## (100) In₂BiSb surface [P2/m]
r²SCAN+rVV10 results
workfunction: 4.69 eV

## (012) MgSi surface [P2₁/m]
DFT-r2SCAN results
workfunction: 4.20 eV

## (101̄1) Fe₃Ga₂ surface [R3̄m]
DFT-r2SCAN results
workfunction: 4.41 eV

## Mg2V2Rh5Al [R-3m], (0001) surface
DFT-r2SCAN results
workfunction: 3.79 eV

## (105) V₅Pd₂Au₄ surface [I4/mmm]
DFT-r2SCAN results
workfunction: 3.90 eV

## (100) V₈ReGe surface [P2/m]
DFT-PBEsol results
workfunction: 3.91 eV

## (110) cubic FeGe surface
DFT-r2SCAN results
workfunction: 4.87 eV

## (001) PbZr₂O₂ surface [I4/mmm]
DFT-PBEsol results
workfunction: 5.04 eV

## (0001) TiNb₄Te₈ surface [P6₃/mmc]
r²SCAN+rVV10 results
workfunction: 3.82 eV

## ZrNb3Mn6Si2 [P3m1], (11-20) surface
DFT-r2SCAN results
workfunction: 3.95 eV

## (011) CuAsTe surface [Pnma]
DFT-r2SCAN results
workfunction: 5.01 eV

## (312) Co₂B surface [I4/mcm]
DFT-r2SCAN results
workfunction: 4.76 eV